{"compound": "beta-Si3N4", "space_group": "P63/m", "system": "Si on N's site next to Ti on Si's site, charge 0, spin 1/2, on the N site with 3 Si at a mean 1.73 Å, about Cs symmetry, nucleus: Ti with 4 N at 2.15 to 2.52 Å and 1 Si at 2.32 Å, part of the defect and with the most spin", "method": "PBEsol on HSE06 geometries", "remark": "transition-metal guests' couplings missed their lab check; the orbital term is left out, and may be large", "A_dip(⁴⁷Ti) (A∥ = A_iso + 2A_dip) [MHz]": 10.7}
{"compound": "monoclinic zirconium oxide", "space_group": "P2_1/c", "system": "Hf_Zr–Ti_Zr pair, charge -1, spin 1/2, about C1 symmetry, nucleus: Ti with 7 O at 2.03 to 2.34 Å, part of the defect and with the most spin", "method": "PBEsol on HSE06 geometries", "remark": "transition-metal guests' couplings missed their lab check; the orbital term is left out, and may be large", "A_dip(⁴⁷Ti) (A∥ = A_iso + 2A_dip) [MHz]": 14.0}
{"compound": "hafnium orthosilicate", "space_group": "I4_1/amd", "system": "Ti_Hf–V_O pair, charge -2, spin 1, about Cs symmetry, nucleus: Ti with 6 O at 2.21 to 2.55 Å, part of the defect and with the most spin", "method": "r²SCAN on HSE06 geometries", "remark": "transition-metal guests' couplings missed their lab check; the orbital term is left out, and may be large; in a test radical the isotropic part was over 25% off the all-electron value", "A_dip(⁴⁷Ti) (A∥ = A_iso + 2A_dip) [MHz]": -5.57}
{"compound": "wurtzite aluminum nitride", "system": "Si_Al–Ti_Al pair, charge 0, spin 1, about C1 symmetry, nucleus: Ti with 4 N at 2.06 to 2.18 Å, part of the defect and with the most spin", "method": "DFT-HSE06", "remark": "transition-metal guests' couplings missed their lab check; the orbital term is left out, and may be large", "A_dip(⁴⁷Ti) (A∥ = A_iso + 2A_dip) [MHz]": -3.46}
{"compound": "o-hafnium dioxide", "space_group": "Pca2_1", "system": "Si_Hf–Ti_Hf pair, charge -3, spin 3/2, about C1 symmetry, nucleus: Ti with 7 O at 2.19 to 2.40 Å, part of the defect and with the most spin", "method": "PBEsol on HSE06 geometries", "remark": "transition-metal guests' couplings missed their lab check; a state with opposed spins is lower; the ground state is unsure; the electron may be partly the host's own; the orbital term is left out, and may be large", "A_dip(⁴⁷Ti) (A∥ = A_iso + 2A_dip) [MHz]": -1.58}
{"compound": "carbon", "space_group": "Fd-3m", "system": "Ti_C, charge +1, spin 1/2, about C1 symmetry, nucleus: Ti with 12 C at 1.81 to 2.61 Å, part of the defect and with the most spin", "method": "PBEsol on HSE06 geometries", "remark": "transition-metal guests' couplings missed their lab check; the orbital term is left out, and may be large", "A_dip(⁴⁷Ti) (A∥ = A_iso + 2A_dip) [MHz]": -4.25}
{"compound": "rock-salt magnesia", "system": "Ti_Mg–V_O pair, charge 0, spin 1, about C4v symmetry, nucleus: Ti with 5 O at 2.14 to 2.27 Å, part of the defect and with the most spin", "method": "r²SCAN on HSE06 geometries", "remark": "transition-metal guests' couplings missed their lab check; the orbital term is left out, and may be large; in a test radical the isotropic part was over 25% off the all-electron value", "A_dip(⁴⁷Ti) (A∥ = A_iso + 2A_dip) [MHz]": -7.09}
{"compound": "rutile titania", "system": "W_Ti, charge 0, spin 1, about Cs symmetry, nucleus: Ti with 6 O at 1.99 to 2.06 Å, with the most spin", "method": "PBEsol on HSE06 geometries", "remark": "hardly checked against measurements for such a metal; the orbital term is left out, and may be large", "A_dip(⁴⁷Ti) (A∥ = A_iso + 2A_dip) [MHz]": 3.42}
{"compound": "4H-silicon carbide", "system": "P_Si–Ti_Si pair, 4H polytype, charge 0, spin 1/2, on the quasi-cubic site of Si and the quasi-cubic site of Si, about C1 symmetry, nucleus: Ti with 4 C at 2.02 to 2.11 Å, part of the defect and with the most spin", "method": "r²SCAN on HSE06 geometries", "remark": "transition-metal guests' couplings missed their lab check; the orbital term is left out, and may be large; in a test radical the isotropic part was over 25% off the all-electron value", "A_dip(⁴⁷Ti) (A∥ = A_iso + 2A_dip) [MHz]": 9.89}